Simulation summary

HSE06 on r2SCAN+rVV10 geometries gives an isolated slab with 3 metal-atom layers built from bulk antipolar Pbca HfO2 in the (100) orientation (indices in the a, b, c = 10.0, 5.2, 5.0 Å setting, adsorbate-free) (remark: not checked against measurements; it may have no barrier to the lower form; only metastable; the k-mesh can miss a band edge) an ionisation potential referenced to the higher of the two faces' vacuum levels of 8.02 eV, an ionisation potential referenced to the lower of the two faces' vacuum levels of 7.77 eV, a higher-vacuum-level-side electron affinity of 3.21 eV, an electron affinity relative to the lower of the film's two vacuum levels of 2.96 eV and a calculated bandgap (counting any surface states) of 4.81 eV. r2SCAN+rVV10 predicts that an M-phase (P21/c) ZrO2 (111) film with 2 layers of metal ions and vacuum on both sides (H2O coverage of 4 per 49 Å² on each side) (remark: the same calculation in HSE06 missed its lab check; sensitive to the arrangement of H; the k-mesh can miss a band edge) has an ionisation potential from the bulk valence band maximum averaged over the two faces of 6.45 eV. r2SCAN+rVV10 gives an unsupported (001) nanosheet comprising 6 cationic layers of orthorhombic Pbcn-Hf0.5Zr0.5O2 (hkl relative to a 5.0 Å × 5.7 Å × 5.2 Å cell, alternating Hf and Zr cation planes, each surface covered with 2 H2O per 28 Å² cell) (remark: the same calculation in HSE06 missed its lab check; sensitive to the arrangement of H; the k-mesh can miss a band edge) an ionisation potential from the bulk valence band maximum averaged over the two faces of 7.03 eV.